Relaxed structures from a DFT study of an Al vacancy near the interface of SiO2 on the polar faces of Al0.25Ga0.75N

They can include metastable forms and reference structures, such as a clean host or a free molecule. Learned potentials proposed many of the starting structures, and made any amorphous part.

A periodic cell (Al19Ga59H6N75O73Si33, charge +2, net moment 1 μB), relaxed in r2SCAN:
265
Lattice="11.4786 0 0 -0.4415 11.4701 0 0.8757 -0.6175 24.9292" pbc="T T T"
N 8.554 7.182 0.493
N 2.352 8.827 0.483
N 4.648 11.041 0.638
N 9.424 4.165 0.706
N 0.188 6.445 0.712
N 5.53 7.968 0.737
N 6.239 4.954 0.832
N 3.343 5.746 0.797
N 10.81 9.574 0.841
N 1.92 0.428 0.881
N 10.411 1.158 0.927
N 7.236 1.924 0.889
N 1.072 3.411 0.857
N 7.836 10.331 0.875
N 4.163 2.694 0.98
Ga 8.059 5.426 1.249
Ga 10.345 7.725 1.218
Ga 4.157 9.257 1.155
Ga 6.83 0.087 1.33
Ga 3.777 0.842 1.328
Ga 11.178 4.702 1.34
Ga 1.926 7.029 1.288
Al 1.105 10.076 1.271
Ga 9.038 2.398 1.4
Ga 2.82 3.981 1.439
Al 5.049 6.276 1.42
Ga 7.349 8.52 1.417
Al 9.55 10.878 1.411
Al 0.631 1.671 1.453
Ga 5.928 3.201 1.521
N 8.031 5.526 3.245
N 10.309 7.747 3.198
N 1.176 9.979 3.197
N 6.813 0.049 3.294
N 3.789 0.793 3.307
N 0.667 1.649 3.321
N 8.98 2.423 3.348
N 11.171 4.684 3.288
N 1.931 6.992 3.279
N 9.513 10.821 3.291
N 5.916 3.27 3.436
N 2.845 4 3.376
N 4.946 6.506 3.444
N 4.214 8.937 3.432
Ga 8.499 7.345 3.791
Ga 1.982 0.326 3.892
Ga 10.354 1.156 3.928
Ga 9.39 4.236 3.926
Ga 0.125 6.47 3.89
Al 2.322 8.695 3.944
Ga 10.827 9.513 3.854
Ga 7.751 10.285 3.872
Ga 7.226 1.892 3.97
Ga 4.147 2.64 3.966
Ga 1.038 3.437 3.957
Al 6.363 5.04 3.974
Al 3.166 5.75 3.966
Ga 4.653 10.984 3.972
N 4.988 7.866 4.067
N 5.216 7.964 5.464
N 1.931 0.336 5.829
N 6.309 4.98 5.833
N 3.177 5.739 5.837
N 8.489 7.265 5.766
N 2.343 8.725 5.833
N 10.765 9.518 5.797
N 7.607 10.3 5.819
N 10.309 1.117 5.856
N 7.18 1.832 5.893
N 4.106 2.642 5.893
N 0.975 3.44 5.881
N 9.42 4.223 5.866
N 0.149 6.447 5.855
N 4.593 10.995 5.897
Al 4.055 9.274 6.422
Ga 9.438 10.789 6.446
Al 6.757 0.087 6.488
Ga 3.682 0.842 6.5
Ga 0.606 1.619 6.49
Ga 8.972 2.401 6.463
Ga 5.889 3.172 6.505
Ga 2.751 3.929 6.485
Al 11.162 4.691 6.468
Ga 8.073 5.476 6.513
Ga 4.949 6.174 6.501
Al 1.876 6.971 6.463
Ga 10.287 7.753 6.45
Ga 7.229 8.525 6.452
Ga 1.023 10.044 6.488
N 11.167 4.664 8.343
N 1.9 6.954 8.338
N 4.164 9.207 8.314
N 6.751 0.101 8.368
N 3.663 0.876 8.438
N 0.638 1.57 8.422
N 8.963 2.381 8.372
N 5.853 3.223 8.442
N 2.795 3.908 8.404
N 10.249 7.773 8.389
N 7.091 8.475 8.387
N 1.051 10.092 8.435
N 9.422 10.761 8.369
N 8.021 5.447 8.451
N 5.035 6.247 8.462
Ga 2.359 8.748 8.935
Ga 10.295 1.096 8.988
Ga 7.198 1.905 9.037
Al 4.105 2.668 8.962
Ga 9.402 4.161 9.028
Ga 0.087 6.461 8.962
Ga 7.645 10.281 8.999
Ga 4.551 11.032 9.03
Al 1.947 0.366 9.077
Ga 1.011 3.384 9.06
Al 6.309 4.947 9.134
Ga 3.242 5.678 9.052
Ga 8.495 7.236 9.097
Al 5.395 8.002 9.142
Ga 10.759 9.536 9.1
N 4.073 2.724 10.789
N 10.286 1.109 10.882
N 9.415 4.098 10.931
N 0.131 6.492 10.873
N 2.349 8.682 10.86
N 7.683 10.277 10.904
N 1.988 0.389 11.013
N 7.241 1.909 10.976
N 0.976 3.305 10.994
N 3.184 5.719 11.02
N 8.512 7.245 11.024
N 4.52 11.014 11.006
N 6.301 4.931 11.083
N 5.327 8.073 11.118
N 10.816 9.577 11.085
Al 1.853 6.95 11.221
Ga 6.783 0.102 11.521
Ga 3.804 1.002 11.545
Ga 11.18 4.669 11.537
Al 0.538 1.532 11.576
Al 9.008 2.362 11.567
Ga 5.807 3.078 11.592
Ga 1.172 10.054 11.61
Ga 9.418 10.827 11.575
Ga 2.733 3.885 11.671
Ga 8.146 5.407 11.666
Ga 7.198 8.534 11.685
Al 3.929 9.333 11.669
Ga 4.96 6.209 11.806
Ga 10.305 7.74 11.754
O 5.055 1.954 13.029
O 2.658 9.763 13.106
O 11.699 0.925 13.181
H 2.791 3.785 13.187
O 6.933 -0.085 13.284
O 9.3 2.118 13.252
O 11.4 5.154 13.262
H 10.481 7.855 13.269
O 8.708 5.277 13.366
O 7.513 8.898 13.447
O 4.983 6.024 13.621
O 9.076 11.02 13.717
Si 10.287 1.07 13.97
Si 7.488 10.39 14.043
Si 10.092 5.241 14.194
Si 5.199 2.267 14.648
O 3.266 7.694 14.57
O 6.382 3.406 14.745
Si 3.002 9.277 14.684
O 4.397 10.038 14.894
Si 4.13 6.358 14.956
O 3.726 2.718 15.138
O 10.149 3.983 15.197
O 2.99 5.23 15.243
O 10.111 6.546 15.183
O 10.619 1.446 15.5
O 5.611 1.011 15.56
O 6.917 10.466 15.563
O 1.147 3.231 15.672
Si 2.68 3.745 15.823
O 1.904 9.542 15.835
O 7.759 5.59 15.877
Si 5.369 10.91 15.855
Si 11.062 2.948 16.008
Si 7.117 4.077 16.046
O 5.033 6.606 16.318
Si 8.951 6.668 16.289
O 8.65 8.268 16.514
O 8.123 3.01 16.729
O 10.939 9.656 16.656
O 5.906 4.284 17.109
Si 0.982 9.39 17.18
O 4.871 10.562 17.344
O 2.962 3.77 17.393
Si 9.487 9.39 17.352
O 10.612 3.071 17.57
Si 5.577 5.777 17.645
O 8.628 10.743 17.626
O 9.462 6.18 17.749
O 1.09 7.926 17.916
Si 9.055 2.97 18.068
O 1.454 10.522 18.267
O 6.908 6.284 18.479
Si 3.128 4.603 18.744
O 4.375 5.643 18.708
Si 5.379 -0.462 18.897
O 8.875 1.591 18.869
Si 8.415 5.778 18.92
O 9.889 8.908 18.855
Si 8.481 0.039 18.951
O 1.821 5.526 18.988
O 4.5 0.888 19.127
O 8.559 4.165 19.062
O 6.908 -0.085 19.157
Si 1.388 7.055 19.276
Si 1.702 -0.382 19.789
O 3.408 3.433 19.815
O 4.464 9.723 19.792
O 2.118 1.168 20.002
O 2.611 7.797 20.035
Si 3.598 1.856 20.083
Si 9.959 9.842 20.188
O 11.208 10.857 20.219
O 8.895 6.487 20.294
O 11.58 6.896 20.274
O 8.668 10.793 20.269
Si 3.285 9.097 20.71
O 2.165 10.257 20.847
Si 10.183 7.128 21.039
O 10.025 8.717 21.334
O 4.362 1.906 21.515
O 5.84 -0.234 22.076
O 3.689 8.649 22.241
Si 5.285 1.178 22.589
O 10.135 6.461 22.563
O 6.181 8.648 23.196
O 5.369 4.183 23.289
O 11.512 4.274 23.304
O 1.588 7.323 23.276
O 6.483 1.945 23.392
O 10.217 1.918 23.404
O 2.796 4.726 23.421
O 7.45 6.248 23.418
O 1.598 0.882 23.507
O 8.799 4.112 23.45
Si 2.746 8.381 23.539
Ga 6.056 10.389 23.502
O 8.233 -0.549 23.642
O 4.753 6.622 23.622
O 8.752 8.334 23.595
Ga 7.04 3.724 23.741
Ga 1.212 5.58 23.678
Si 9.008 6.752 23.682
O 2.065 9.86 23.715
O 10.377 10.352 23.652
O 4.193 0.645 23.753
Si 10.238 3.462 23.816
Ga 11.326 0.604 23.862
Si 4.249 5.095 23.909
Si 6.233 7.245 23.86
Si 2.771 -0.047 24.042
Si 8.904 9.855 24.02
H 11.638 9.046 24.748
H 8.063 1.285 24.791
H 1.981 2.789 24.76
H 5.129 2.106 24.893

A periodic cell (Al19Ga59H6N75O73Si33, charge +2, net moment 1 μB), relaxed in r2SCAN:
265
Lattice="11.4786 0 0 -0.4415 11.4701 0 0.8757 -0.6175 24.9292" pbc="T T T"
N 2.3 8.804 0.321
N 8.515 7.188 0.48
N 4.636 11.122 0.523
N 9.411 4.16 0.683
N 6.258 4.932 0.726
N 3.306 5.738 0.707
N 0.166 6.452 0.695
N 5.398 7.98 0.703
N 1.918 0.471 0.811
N 1.048 3.41 0.846
N 7.801 10.34 0.831
N 10.393 1.14 0.925
N 7.233 1.921 0.863
N 4.154 2.754 0.905
N 10.822 9.583 0.921
Ga 4.03 9.365 1.069
Al 1.168 10.102 1.139
Ga 8.046 5.416 1.249
Ga 1.93 7.031 1.238
Ga 10.311 7.717 1.218
Ga 6.799 0.096 1.319
Ga 3.773 0.919 1.274
Ga 11.162 4.702 1.33
Ga 7.213 8.523 1.262
Al 0.614 1.667 1.437
Ga 9.027 2.394 1.399
Ga 2.799 4.003 1.431
Al 5.026 6.206 1.41
Al 9.506 10.866 1.422
Ga 5.926 3.21 1.492
N 3.435 9.682 2.968
N 1.776 10.064 2.996
N 8.056 5.419 3.245
N 4.981 6.053 3.25
N 10.301 7.674 3.22
N 7.419 8.529 3.178
N 6.727 0.062 3.28
N 3.766 1.021 3.254
N 0.644 1.61 3.309
N 11.169 4.657 3.285
N 1.964 6.954 3.252
N 9.435 10.804 3.311
N 8.983 2.371 3.351
N 5.954 3.213 3.406
N 2.792 4.005 3.364
Ga 2.056 0.405 3.855
Ga 10.349 1.127 3.944
Ga 1.043 3.417 3.949
Ga 9.397 4.175 3.933
Al 6.331 4.988 3.934
Al 3.293 5.73 3.926
Ga 0.181 6.42 3.898
Ga 8.506 7.142 3.924
Ga 7.594 10.294 3.94
Ga 4.495 11.121 3.893
Ga 7.208 1.864 3.965
Ga 4.158 2.746 3.954
Al 2.372 8.583 3.989
Ga 10.449 9.385 3.984
N 1.954 0.323 5.799
N 6.347 4.951 5.838
N 3.237 5.736 5.836
N 2.402 8.697 5.85
N 10.775 9.491 5.833
N 10.331 1.098 5.875
N 7.198 1.812 5.904
N 4.129 2.653 5.897
N 1.002 3.421 5.885
N 9.45 4.193 5.885
N 0.199 6.423 5.872
N 8.55 7.223 5.868
N 7.63 10.298 5.884
N 4.586 10.996 5.856
N 5.428 8.004 6.085
Al 6.758 0.07 6.493
Ga 3.707 0.849 6.488
Ga 0.63 1.604 6.483
Ga 8.983 2.38 6.471
Ga 5.915 3.168 6.507
Ga 2.785 3.941 6.477
Al 11.189 4.665 6.475
Ga 8.089 5.436 6.545
Ga 5.014 6.181 6.535
Al 1.937 6.934 6.479
Ga 10.326 7.693 6.51
Ga 7.229 8.493 6.53
Al 4.119 9.276 6.487
Ga 1.07 10.033 6.464
Ga 9.425 10.794 6.489
N 6.764 0.087 8.389
N 3.68 0.875 8.439
N 0.661 1.555 8.425
N 8.986 2.366 8.394
N 2.814 3.902 8.413
N 11.19 4.65 8.363
N 1.936 6.939 8.364
N 10.294 7.756 8.442
N 4.174 9.23 8.395
N 1.073 10.081 8.422
N 9.449 10.752 8.408
N 5.878 3.207 8.461
N 8.048 5.428 8.498
N 5.065 6.215 8.54
N 7.157 8.468 8.497
Ga 10.323 1.089 9.002
Ga 7.216 1.889 9.045
Al 4.127 2.662 8.96
Ga 9.424 4.147 9.042
Ga 0.131 6.44 8.984
Ga 2.378 8.742 8.953
Ga 7.667 10.274 9.035
Al 1.969 0.354 9.073
Ga 1.041 3.367 9.055
Ga 3.28 5.661 9.072
Ga 8.53 7.223 9.138
Ga 10.792 9.528 9.113
Ga 4.566 11.039 9.059
Al 6.329 4.927 9.161
Al 5.428 7.991 9.164
N 4.091 2.718 10.796
N 10.309 1.103 10.902
N 0.161 6.476 10.905
N 2.365 8.673 10.879
N 7.706 10.279 10.945
N 2.004 0.38 11.017
N 7.264 1.9 10.994
N 0.993 3.29 11.001
N 9.449 4.084 10.963
N 4.54 11.015 11.037
N 6.327 4.913 11.121
N 3.206 5.704 11.055
N 8.547 7.231 11.077
N 10.842 9.572 11.108
Al 1.884 6.943 11.238
N 5.349 8.067 11.158
Ga 6.799 0.099 11.548
Ga 11.216 4.657 11.548
Ga 3.815 0.995 11.554
Al 0.559 1.517 11.592
Al 9.025 2.344 11.594
Ga 5.828 3.064 11.603
Ga 1.196 10.048 11.636
Ga 9.441 10.818 11.592
Ga 2.757 3.875 11.668
Ga 8.155 5.404 11.676
Ga 7.217 8.531 11.71
Al 3.949 9.328 11.675
Ga 4.981 6.208 11.825
Ga 10.342 7.736 11.775
O 5.066 1.942 13.036
O 2.642 9.776 13.108
O 11.721 0.915 13.202
H 2.753 3.742 13.192
O 6.958 -0.077 13.313
O 9.329 2.113 13.28
O 11.412 5.117 13.287
H 10.538 7.851 13.292
O 8.735 5.198 13.379
O 7.533 8.894 13.475
O 4.995 6.021 13.642
O 9.095 11.013 13.757
Si 10.31 1.056 13.995
Si 7.503 10.387 14.069
Si 10.122 5.211 14.231
O 3.252 7.694 14.56
Si 5.203 2.256 14.65
Si 2.987 9.279 14.675
O 6.387 3.393 14.753
O 4.39 10.031 14.873
Si 4.118 6.361 14.957
O 3.728 2.719 15.125
O 2.973 5.229 15.22
O 10.093 6.547 15.17
O 10.171 3.981 15.253
O 10.637 1.436 15.527
O 5.601 1.001 15.569
O 6.905 10.45 15.579
O 1.158 3.218 15.7
Si 2.689 3.747 15.818
O 7.748 5.589 15.84
O 1.88 9.549 15.814
Si 5.354 10.895 15.848
Si 11.079 2.928 16.051
Si 7.112 4.074 16.051
O 5.005 6.607 16.328
Si 8.928 6.673 16.279
O 8.624 8.27 16.495
O 10.899 9.668 16.617
O 8.129 3.024 16.741
O 5.903 4.293 17.11
Si 0.94 9.401 17.148
Si 9.455 9.402 17.331
O 4.829 10.536 17.324
O 3 3.79 17.379
O 10.617 3.055 17.605
O 8.598 10.755 17.609
Si 5.562 5.782 17.651
O 9.444 6.174 17.729
O 1.038 7.934 17.874
Si 9.051 2.972 18.088
O 1.401 10.535 18.232
O 6.903 6.293 18.461
Si 3.111 4.628 18.734
O 4.373 5.649 18.727
O 9.86 8.914 18.829
Si 5.33 -0.433 18.86
Si 8.439 0.044 18.936
O 8.859 1.592 18.881
O 1.798 5.55 18.929
Si 8.406 5.786 18.916
O 4.441 0.918 19.043
O 6.858 -0.04 19.105
O 8.554 4.175 19.071
Si 1.352 7.073 19.236
Si 1.637 -0.363 19.75
O 3.342 3.453 19.807
O 4.415 9.78 19.79
O 2.066 1.183 19.949
Si 3.544 1.869 20.022
O 2.583 7.825 19.967
O 11.556 6.903 20.242
Si 9.913 9.848 20.165
O 8.597 10.766 20.247
O 11.138 10.895 20.168
O 8.879 6.511 20.277
Si 3.227 9.123 20.673
O 2.09 10.267 20.809
Si 10.171 7.14 21.031
O 10.018 8.731 21.312
O 4.336 1.891 21.434
O 5.905 -0.19 22.026
O 3.62 8.679 22.199
Si 5.256 1.192 22.521
O 10.112 6.466 22.543
O 5.349 4.149 23.232
O 1.505 7.321 23.181
O 6.126 8.664 23.17
O 6.448 1.988 23.301
O 11.505 4.259 23.281
O 2.761 4.718 23.336
O 10.189 1.906 23.397
O 8.815 4.131 23.363
O 7.407 6.256 23.418
O 8.261 -0.548 23.535
O 1.558 0.904 23.45
O 4.727 6.581 23.489
Si 2.662 8.377 23.48
Ga 6.069 10.415 23.491
O 4.163 0.63 23.648
Ga 1.188 5.581 23.648
O 8.724 8.328 23.57
Ga 7.055 3.799 23.716
Si 8.978 6.741 23.664
O 1.987 9.871 23.694
O 10.395 10.324 23.655
Si 10.227 3.458 23.791
Si 4.212 5.075 23.843
Si 6.159 7.254 23.832
Ga 11.3 0.594 23.859
Si 2.732 -0.025 23.98
Si 8.902 9.856 23.986
H 1.955 2.787 24.749
H 8.095 1.281 24.766
H 5.115 2.207 24.822
H 11.637 9.068 24.825

A periodic cell (Al19Ga59H6N75O73Si33, charge +3), relaxed in r2SCAN:
265
Lattice="11.4786 0 0 -0.4415 11.4701 0 0.8757 -0.6175 24.9292" pbc="T T T"
N 8.564 7.022 0.459
N 2.365 8.82 0.479
N 5.476 7.912 0.613
N 4.659 11.006 0.595
N 9.441 4.127 0.723
N 0.197 6.43 0.714
Ga 7.313 8.484 0.718
N 1.075 3.395 0.849
N 6.262 4.911 0.801
N 3.344 5.734 0.774
N 10.799 9.533 0.833
N 7.832 10.302 0.835
N 1.922 0.416 0.861
N 10.4 1.115 0.893
N 7.241 1.89 0.858
N 4.159 2.675 0.965
Ga 10.327 7.683 1.191
Ga 4.169 9.236 1.216
Ga 6.826 0.058 1.301
Ga 3.78 0.817 1.307
Ga 11.201 4.687 1.349
Ga 8.066 5.355 1.307
Ga 1.941 7.029 1.283
Al 1.107 10.06 1.258
Al 0.629 1.65 1.423
Ga 9.04 2.352 1.39
Ga 2.824 3.969 1.441
Al 5.059 6.239 1.41
Al 9.54 10.837 1.389
Ga 5.923 3.161 1.499
N 10.287 7.734 3.187
N 1.17 9.96 3.19
N 6.796 0.092 3.269
N 3.794 0.784 3.286
N 0.678 1.644 3.297
N 8.985 2.381 3.338
N 11.181 4.676 3.294
N 8.037 5.453 3.272
N 1.954 6.992 3.269
N 9.514 10.802 3.278
N 5.909 3.275 3.412
N 2.858 4.007 3.371
N 4.99 6.449 3.399
N 4.234 8.986 3.379
Ga 1.992 0.312 3.884
Ga 10.401 1.162 3.937
Ga 0.195 6.45 3.899
Al 2.379 8.696 3.937
Ga 10.842 9.502 3.877
Ga 7.201 1.94 3.979
Ga 4.142 2.63 3.962
Ga 1.07 3.43 3.961
Ga 9.431 4.148 3.953
Al 6.323 5.043 3.984
Al 3.228 5.769 3.96
Ga 8.772 7.007 4.011
N 5.311 7.956 3.958
Ga 7.798 10.636 4.02
Ga 4.64 10.954 3.96
N 5.307 7.992 5.522
N 1.937 0.333 5.819
N 6.312 4.978 5.84
N 3.192 5.742 5.832
N 8.515 7.244 5.843
N 2.361 8.723 5.826
N 10.775 9.51 5.807
N 10.319 1.104 5.856
N 7.183 1.834 5.895
N 4.111 2.638 5.885
N 0.985 3.435 5.879
N 9.43 4.207 5.879
N 0.157 6.446 5.854
N 7.623 10.316 5.857
N 4.602 10.992 5.889
Ga 7.136 8.499 6.412
Al 4.081 9.255 6.421
Al 6.739 0.099 6.523
Ga 3.689 0.836 6.504
Ga 0.622 1.616 6.505
Ga 8.978 2.382 6.488
Ga 5.882 3.176 6.523
Ga 2.766 3.936 6.49
Al 11.177 4.685 6.486
Ga 4.959 6.21 6.501
Al 1.897 6.972 6.467
Ga 10.322 7.762 6.514
Ga 1.049 10.039 6.498
Ga 9.468 10.78 6.497
Ga 8.061 5.432 6.568
N 1.906 6.955 8.338
N 4.17 9.211 8.32
N 6.753 0.105 8.387
N 3.666 0.877 8.438
N 0.644 1.569 8.43
N 8.97 2.376 8.387
N 2.801 3.91 8.406
N 11.174 4.665 8.353
N 10.266 7.775 8.425
N 7.099 8.476 8.371
N 1.061 10.092 8.441
N 9.435 10.76 8.398
N 5.857 3.223 8.452
N 8.026 5.439 8.482
N 5.042 6.249 8.469
Ga 10.304 1.098 9.017
Al 4.107 2.667 8.974
Ga 0.105 6.457 8.989
Ga 2.37 8.747 8.951
Ga 7.649 10.272 9.01
Ga 4.549 11.031 9.047
Al 1.955 0.366 9.094
Ga 7.201 1.908 9.062
Ga 1.022 3.385 9.076
Ga 9.415 4.157 9.055
Ga 3.25 5.682 9.061
Ga 8.494 7.245 9.107
Al 5.404 8.006 9.149
Ga 10.778 9.54 9.138
Al 6.304 4.948 9.157
N 4.077 2.727 10.796
N 10.29 1.113 10.903
N 9.422 4.1 10.949
N 0.14 6.493 10.894
N 2.355 8.684 10.874
N 7.689 10.28 10.913
N 1.992 0.394 11.026
N 7.243 1.915 10.993
N 0.981 3.308 11.007
N 3.188 5.723 11.025
N 8.514 7.25 11.031
N 4.523 11.02 11.017
N 6.3 4.934 11.101
N 5.333 8.08 11.123
N 10.825 9.583 11.11
Al 1.861 6.954 11.25
Ga 6.788 0.103 11.531
Ga 3.808 1.009 11.57
Al 0.544 1.535 11.598
Al 9.011 2.366 11.59
Ga 5.806 3.082 11.611
Ga 11.186 4.67 11.56
Ga 1.183 10.061 11.643
Ga 9.421 10.829 11.603
Ga 2.74 3.89 11.682
Ga 8.147 5.413 11.676
Ga 7.201 8.538 11.7
Al 3.935 9.339 11.678
Ga 4.96 6.219 11.818
Ga 10.308 7.742 11.771
O 5.038 1.956 13.04
O 2.64 9.79 13.113
O 11.702 0.93 13.202
H 2.799 3.795 13.197
O 6.935 -0.079 13.293
O 9.302 2.123 13.272
O 11.4 5.165 13.281
H 10.478 7.859 13.285
O 8.705 5.285 13.375
O 7.517 8.904 13.459
O 4.955 6.067 13.633
O 9.077 11.025 13.729
Si 10.288 1.076 13.991
Si 7.487 10.396 14.056
Si 10.087 5.255 14.207
O 3.212 7.718 14.587
Si 5.183 2.281 14.659
O 6.363 3.425 14.739
Si 2.982 9.307 14.695
O 4.395 10.044 14.885
Si 4.091 6.388 14.965
O 3.713 2.733 15.153
O 10.136 3.999 15.21
O 2.967 5.244 15.246
O 10.096 6.567 15.187
O 10.609 1.458 15.521
O 5.602 1.022 15.564
O 6.909 10.475 15.573
O 1.132 3.243 15.68
Si 2.662 3.761 15.833
O 7.731 5.625 15.869
O 1.898 9.613 15.85
Si 5.358 10.92 15.852
Si 11.048 2.965 16.022
Si 7.092 4.11 16.038
O 4.989 6.642 16.328
Si 8.931 6.695 16.284
O 8.642 8.296 16.526
O 8.099 3.05 16.729
O 10.925 9.687 16.67
O 5.873 4.315 17.094
Si 0.972 9.439 17.189
O 4.847 10.573 17.338
O 2.933 3.794 17.405
Si 9.474 9.418 17.364
O 10.592 3.098 17.581
Si 5.539 5.802 17.642
O 8.611 10.769 17.636
O 9.434 6.197 17.744
O 1.108 7.967 17.902
Si 9.031 3.003 18.066
O 1.41 10.561 18.302
O 6.872 6.31 18.471
O 4.348 5.659 18.718
Si 3.095 4.628 18.756
Si 5.353 -0.43 18.882
Si 8.453 0.077 18.945
O 8.849 1.627 18.869
Si 8.375 5.8 18.902
O 9.877 8.949 18.878
O 1.79 5.559 19.007
O 6.878 -0.043 19.147
O 4.459 0.912 19.108
O 8.527 4.191 19.069
Si 1.383 7.101 19.263
Si 1.677 -0.36 19.831
O 3.365 3.457 19.833
O 4.451 9.762 19.796
O 2.611 7.819 20.041
O 2.106 1.184 20.066
Si 3.586 1.881 20.088
O 11.553 7.008 20.241
Si 9.917 9.882 20.212
O 8.852 6.52 20.274
O 8.639 10.847 20.275
O 11.191 10.864 20.297
Si 3.28 9.123 20.707
O 2.151 10.268 20.873
Si 10.145 7.176 20.99
O 9.897 8.744 21.366
O 4.416 1.94 21.49
O 5.854 -0.213 22.088
O 3.702 8.682 22.243
O 10.158 6.432 22.473
Si 5.315 1.21 22.581
O 6.221 8.59 23.078
O 5.344 4.155 23.294
O 11.549 4.27 23.316
O 7.349 6.155 23.315
O 1.605 7.322 23.27
O 6.551 1.982 23.362
O 10.152 1.955 23.417
O 2.766 4.65 23.423
O 1.558 0.869 23.51
O 8.9 4.372 23.503
O 4.652 6.593 23.525
Si 2.762 8.385 23.534
Ga 6.045 10.324 23.459
O 7.813 10.791 23.532
Si 8.994 6.327 23.576
O 10.394 10.301 23.594
O 4.177 0.687 23.724
Ga 1.239 5.59 23.674
Si 6.139 7.188 23.734
O 2.064 9.858 23.716
Ga 11.275 0.587 23.824
Ga 7.033 3.777 23.752
O 8.754 8.121 23.754
Si 10.288 3.487 23.853
Si 4.21 5.059 23.894
Si 8.935 9.746 23.906
Si 2.765 -0.04 24.017
H 11.645 9.005 24.738
H 8.063 1.276 24.76
H 1.989 2.796 24.752
H 5.1 2.101 24.879
